First-principles data

polar orthorhombic (Pca21) Hf0.5Zr0.5O2 with Al on 6.25% of the cation sites, Ti on 3.12% of the cation sites and compensating vacancies on 1.56% of the O sites, stress-free, one quasi-random Zr15Hf14Al2TiO63 cell, uniform polarization reversal with the polar and spacer layers swapping roles / r2SCAN meta-GGA (remark: the same calculation in r2SCAN+rVV10 missed its lab check; real films switch at far lower fields) / homogeneous-switching coercive field from the path's steepest slope, forward 7.5 MV/cm / ideal coercive field from the steepest point of the switching energy profile, backward 5.5 MV/cm
hydroxylated α-Al2O3(0001), with 15.3 bridging OH per nm², reaction O-H* + AlMe2Cl → O-AlMe2* + HCl (first ligand exchange), 1.37 nm² cell / transition-state theory on r2SCAN+rVV10 (remark: this method missed its lab check on barriers; a lower path may exist; the products lie above the transition state; the saddle may be that of another motion) / lg(k/s⁻¹) for passage over the barrier from the adsorbed state at 100 °C -3.0 / lg(k/s⁻¹) for passage over the barrier from the adsorbed state at 200 °C 0.5 / lg(k/s⁻¹) for passage over the barrier from the adsorbed state at 300 °C 2.9 / lg(k/s⁻¹) for passage over the barrier from the adsorbed state at 400 °C 4.5
trigonal niobium subnitride (Nb2N) (space group P-31m), vacancy-mediated migration of Zr, on the Nb sublattice, in a pair with one Nb vacancy / PBEsol on r2SCAN geometries (remark: the same calculation in r2SCAN missed its lab check) / diffusion activation energy at constant vacancy concentration 3.17 eV
amorphous indium gallium zinc oxide with an atomic ratio of In:Ga:Zn = 1:4:1, O atom (bonded to 3 Ga and 1 Zn; 2.95 Å from the defect) at an O vacancy (charge 0; the missing O was bonded to 1 In, 2 Ga and 1 Zn; nearest metals Ga at 1.5 Å, Zn at 1.8 Å, In at 2.3 Å, Ga at 2.8 Å and Zn at 3.1 Å) / HSE06 on r2SCAN geometries (remark: such values missed their lab check; a learned potential made the glass) / ¹⁷O NMR quadrupolar coupling parameter C_Q -3.62 MHz
ZrSiO4 (space group I41/amd), Y on Zr's site next to interstitial H, charge -1, spin 1/2, about C1 symmetry, nucleus: Y with 8 O at 2.22 to 2.50 Å, part of the defect, 3.74 Å from the atom with the most spin / DD-PBE0 on HSE06 geometries (remark: this charge is never the stable one) / atomic spin population (Voronoi partitioning) 0.000 electrons
gas-phase reaction Mo(N(CH3)2)4 + Si(NH2)4 → Mo(N(CH3)2)3(NH2) + Si(NH2)3(N(CH3)2), second reactant: a molecular model of an amino group; surface modeled: silicon nitride / ωB97X-D3(BJ) / Mo–N bond distance (reacting bond, first reactant) 1.93 Å / Mayer bond index for the Mo-N bond that reacts in the first reactant 0.96 / q(Mo) (Hirshfeld, reactant 1) 0.64 e / Si–N interatomic distance for the bond undergoing reaction in the second reactant 1.72 Å / Mayer's bond order for the reacting silicon-nitrogen bond in the second-listed reactant 1.18 / charge on the silicon centre in the second reactant by Hirshfeld partitioning 0.46 e
interfacial F in the Ru(0001)/N-TiN(111) coincidence interface (N-terminated TiN), areal solute density 1/1.01 nm⁻², commensurate 16:13 surface cells, θ = 13.9°, ε(TiN) = 0.3%, 0.3% / r2SCAN meta-GGA (remark: not checked against measurements; an idealized interface, with no sites tried inside the TiN) / solute segregation energy to the lowest-energy site from a substitutional site in bulk Ru (negative if bound) -2.37 eV
polar orthorhombic (Pca21) HfO2 with Sc on 12.5% of the cation sites and compensating vacancies on 3.12% of the O sites, (111)-oriented film at -2% epitaxial strain, biaxial, one Hf28Sc4O62 special quasirandom structure, uniform switching in which polar layers become spacers and vice versa / r2SCAN meta-GGA (remark: the same calculation in r2SCAN+rVV10 missed its lab check; real films switch at far lower fields) / homogeneous-switching coercive field from the path's steepest slope, forward 13.9 MV/cm / ideal coercive field from the steepest point of the switching energy profile, backward 7.3 MV/cm
HO2⁻-mediated cleavage of the Si-N bond of the silicon nitride cluster model Si(NH2)(OH)2-N(SiH3)2 in water, the O-O bond of HO2⁻ staying intact, 3 added explicit waters, c(etchant) = 1 mol/L, along the associative path / ωB97M-V/SMD//B3LYP-D4 (remark: this method missed its lab check; ωB97M-V's Si-N barriers are far below those from measured etch rates) / activation free energy at 25 °C (largest rise from the reactants or any earlier minimum) 53.9 kJ mol⁻¹ / decadic logarithm of the Eyring–Polanyi rate per bond in s⁻¹ at 25 °C with etchant at 1 mol dm⁻³ 3.3 / per-bond log_10(k_TST/L mol⁻¹ s⁻¹) at 25 °C in the dilute limit 5.4
cubic copper (Cu) (space group Fm-3m), free-standing 1.14 nm thick (110) film, 9-atomic-layer slab, ordered Cl adsorption on the top side at a coverage of 5.5 × 10¹⁴ atoms/cm², conduction along [001] at 300 K / r2SCAN meta-GGA (remark: not checked against measurements) / width-normalized ballistic conductance at ΔE_F = -0.2 eV 10.7 G₀/nm / width-normalized ballistic conductance at ΔE_F = -0.1 eV 11.1 G₀/nm / width-normalized ballistic conductance at ΔE_F = +0.1 eV 11.7 G₀/nm / width-normalized ballistic conductance at ΔE_F = +0.2 eV 11.5 G₀/nm
hafnium zirconate (HfZrO4) (space group Pc), Sr(Hf)–V(O) pair, polar orthorhombic phase, Hf and Zr in alternate (001) planes, charge -1, spin 1/2, on the O site with 2 Hf and 1 Zr at a mean 2.11 Å, about C1 symmetry, nucleus: O with 2 Hf at 2.09 to 2.33 Å and 2 Zr at 2.16 to 2.24 Å, 2.24 Å from the atom with the most spin / r2SCAN on HSE06 geometries / atomic spin population (Voronoi partitioning) 0.078 electrons
Pd_Al in Al3Ti(110) (Al termination, depth 5.4 Å) / BEEF-vdW on rescaled rev-vdW-DF2 geometries (remark: the same calculation in rev-vdW-DF2 missed its lab check on pure metals) / substitutional formation energy E_form (Pd supplied by solid palladium, Al removed to solid aluminum) -0.08 eV
free-standing (111) slab of monoclinic (P21/c) HfO2 with 6 cation layers, clean, 1 Al-for-Hf substitution and 1 H interstitial per surface cell of 49 Å², dopants in the second cation layer / LDA on r2SCAN+rVV10 geometries (remark: the same calculation in r2SCAN+rVV10 missed its lab check) / E(Al in the given layer) − E(Al at the film center) -0.255 eV per Al
intermediate of the gas-phase protolysis Rh(hfac)(CO)2 + N2H4 → Rh(NH2NH)(CO)2 + Hhfac, singlet, whose only reacting bonds are the old H-N and the new Rh-N; Hhfac: hexafluoroacetylacetone (enol), hfac: hexafluoroacetylacetonate / r2SCAN-D4//ωB97X-D3(BJ) (remark: not checked against measurements) / H − H(separated reactants) at 298 K 4.9 kJ mol⁻¹
the reaction Ti(CH3)2(Cp)* → Ti(CH3)(Cp)* + CH3* on Si-terminated TiSi(210) (axes b < c < a) / harmonic transition-state theory on r2SCAN+rVV10//rev-vdW-DF2 (remark: the same calculation in rev-vdW-DF2 missed its lab check on barriers) / log10 k_f(200 °C) in s⁻¹ 6.6 / log10 k_f(300 °C) in s⁻¹ 7.7 / log10 k_f(400 °C) in s⁻¹ 8.5 / log10 of the reverse rate coefficient in s⁻¹ per surface site at 300 °C, for unit coverages of the reacting species 5.8
amorphous gallium zinc oxide with an atomic Ga:Zn ratio of 1:5, O atom (bonded to 4 Zn; 3.34 Å from the defect) at an O vacancy holding two H (charge 0; as two H on metals; the missing O was bonded to 4 Zn; nearest metals Zn at 1.6 Å, Zn at 2.1 Å, Zn at 2.1 Å, Zn at 2.7 Å and Zn at 3.5 Å) / LAK on r2SCAN geometries (remark: such values missed their lab check; a learned potential made the glass; includes a lasting rearrangement of the glass) / ¹⁷O NMR quadrupolar coupling parameter C_Q -1.74 MHz
diamond-cubic germanium (space group Fd-3m), In(Ge)–Li(i) pair, exp. lattice, q = 0, C3v / DFT (PBEsol) / average Li–Ge bond length (3 bonds of the defect Li, 64-site supercell, single k-point) 2.572 Å
Si0.5Ge0.5(100)-(2×1), with one H on each dimer atom, surface Si atom (bonded to Si and 2 Ge, and to Ga of the adsorbate; level with the adsorbate-free surface's top heavy atom) beside the adsorbed product of the step Si-H* + GaMe3 → Si-GaMe2* + CH4, coverage 0.82 per nm² / HSE06 ΔSCF on r2SCAN+rVV10 geometries (remark: its lab check passed, but had no case like this; one random arrangement of the alloy; the product may have lower forms) / Si 2p3/2 binding energy (referenced to the vacuum level of the adsorbate-free surface, calibrated to one measured line) 103.82 eV / Si 2p3/2 CLS relative to the substrate component -0.18 eV
a-Si:H with 10 at.% H (H12Si108 model), reaction Si-H + HBr → Si-Br + H2 of one molecule with one Si-H bond, at a 1.5 Å bond chosen as representative, where the Si under attack has one H neighbor at 1.50 Å and three Si at 2.33, 2.35 and 2.48 Å, and the leaving H is bound to 1 Si / r2SCAN+rVV10 (remark: barely checked against measurements; a learned potential made the glass; probably about 0.2 eV too low, to judge by coupled cluster on molecules) / reaction barrier measured from the molecule's most stable state beside the bond 0.06 eV
SiO2 on Si0.75Ge0.25(001) biaxially strained to the Si lattice constant, Si atom (bonded to 3 Si at 2.34 to 2.35 Å and 1 Ge at 2.41 Å; 2.4 Å from the defect's centre; 7.5 Å into the Si0.75Ge0.25 from the interface) at interstitial H (charge -1; 8.7 Å into the Si0.75Ge0.25 from the interface) in a stack / HSE06 hybrid DFT (remark: one small model of the interface; the alloy is an ordered stand-in) / IAO atomic charge of silicon in the electronic ground state 0.04 e
gaseous PbMe, name: methyllead / binary-encounter-Bethe (BEB) theory on G0W0 levels//ωB97X-D3(BJ) (remark: not checked against measurements; too low, as an outer core shell is left out) / total EI cross section (8 eV) 0.578 Å² / total EI cross section (10 eV) 1.51 Å² / total EI cross section (12 eV) 2.46 Å² / total EI cross section (15 eV) 3.68 Å² / total EI cross section (20 eV) 5.69 Å² / total EI cross section (30 eV) 7.85 Å²
CuBr(110), reaction Cu(py)* + Br* → Cu vacancy + CuBr(py)(g) (py = pyridine) at a top Cu atom (originally bonded to 3 Br), 1.78 nm² cell / HSE06-D3(BJ)//r2SCAN+rVV10 (remark: not checked against measurements; the whole slab distorted, so it may not be the real surface) / desorption energy of the volatile etch product 2.38 eV
cubic gallium mononitride (GaN) (space group F-43m), fully relaxed (111)[11-2] shear deformation / RPBE / Cauchy shear stress τ under 1.4% shear deformation 1.01 GPa / Cauchy shear stress τ under 3.5% shear deformation 2.42 GPa / Cauchy shear stress τ under 7% shear deformation 4.52 GPa / Cauchy shear stress τ under 10.5% shear deformation 6.30 GPa / Cauchy shear stress τ under 14% shear deformation 7.80 GPa / Cauchy shear stress τ under 17.5% shear deformation 9.09 GPa
N2O adsorbed on bare GaAs(110), coverage 0.74 per nm², reacted: split into N2 (unbound) and O (on Ga), 1 N-O bond opened / RPBE-D3//r2SCAN+rVV10 (remark: the same calculation in r2SCAN+rVV10 missed its lab check; other products may be lower) / ΔE_ads, reactive, from the gas phase (exothermic < 0) -2.29 eV
gas-phase protolysis NiCp2 + CH3C(O)OH → Ni(CH3C(O)O)Cp + CpH / ωB97X-D3(BJ) / d(Ni–O) of the new bond in the first product 2.04 Å / Mayer bond order of the first product's new nickel–oxygen bond 0.99 / Hirshfeld partial charge on the Ni atom of the first product 0.32 e / length of the newly formed H–C bond in the second product 1.11 Å / Mayer bond order of the second product's new hydrogen–carbon bond 0.92
monoclinic zirconium(IV) oxide, F(O)–Y(Zr) pair, charge -1, spin 1/2, on the O site with 3 Zr at a mean 2.09 Å, about C1 symmetry, nucleus: Zr with 7 O at 2.06 to 2.25 Å, 3.4 Å from the atom with the most spin / DD-PBE0 on HSE06 geometries (remark: hardly checked against measurements for such a metal; much of the isotropic part may be the PAW potential's error; the isotropic part is numerically unsure by about 3 MHz; the orbital term is left out, and may be large; the isotropic part lacks core polarization) / isotropic hyperfine parameter a for zirconium-91 -4.12 MHz
reaction Al(dmap)I* → Al(dmap)* + I* on Al/Cu-terminated θ-CuAl2(101), dmap: 1-dimethylamino-2-propoxide / rev-vdW-DF2 (remark: this method missed its lab check) / activation energy from the adsorbed reactant 0.27 eV
P21/c monoclinic HfO2 with 12.5% Gd and 6.25% Si cation-site substitution and 3.12% compensating O-site vacancies, unstressed, disorder represented by a single Hf26Gd4Si2O62 quasirandom cell / HSE06 on r2SCAN+rVV10 geometries (remark: not checked against measurements; the polar phase is strongly distorted; 4f levels left out) / shift of the highest occupied level from its position in the polar Pca2_1 phase, using anion alignment 0.11 eV / lowest unoccupied level relative to that of the polar Pca21 phase, aligned at the anions -0.17 eV
tetragonal hafnium(IV) silicate (HfSiO4) (space group I41/amd), N(O)–P(Si) pair, charge +1, spin 1/2, about Cs symmetry, nucleus: Hf with 7 O at 2.11 to 2.42 Å and 1 N at 2.32 Å, 2.32 Å from the atom with the most spin / r2SCAN on HSE06 geometries (remark: the isotropic part lacks core polarization) / ¹⁷⁷Hf isotropic hyperfine parameter a_iso -15.1 MHz / ¹⁷⁷Hf anisotropic hyperfine parameter b (A∥ = a + 2b) -0.61 MHz
SiH2CH3 adsorbed on Si-terminated MnP-type RhSi(011) (axes b < a < c) precovered with 8.8 Cl per nm², 1.58 nm² cell / RPBE//rev-vdW-DF2 (remark: the same calculation in rev-vdW-DF2 missed its lab check on clean surfaces) / ΔE_form with CH4, SiH4 and H2 gases as the energy reference 0.76 eV / ΔE_ads relative to the clean surface (positive = weaker adsorption) 1.00 eV
bare rutile GeO2(110), ordered monolayer of the amine C8H19N (R-NH2 → RNH2*, R = octyl) / r2SCAN+rVV10 on rev-vdW-DF2 geometries (remark: not checked against measurements; sensitive to the slab's thickness; a small difference, which magnifies errors; at one density or more, not every molecule is bonded to the surface) / differential reaction energy per molecule from 3.74 to 4.20 molecules/nm² (negative = favorable) -0.2 eV
otherwise clean InAs(111)B-2×2, reaction C2H5* → C2H5(g) (desorption of a radical) at a surface As adatom, a neighbouring As bears nothing, 1.92 nm² cell / r2SCAN+rVV10 (remark: not checked against measurements) / desorption reaction energy 0.84 eV